First-principles data

At the RPBE at r²SCAN's lattice level, the point defect F$_{\mathrm{O}}$ in wurtzite BeO in P6$_3$mc (Cs-symmetric defect, net charge -1) shows a smallest bond length r(F–Be) at the defect centre of 1.498 Å.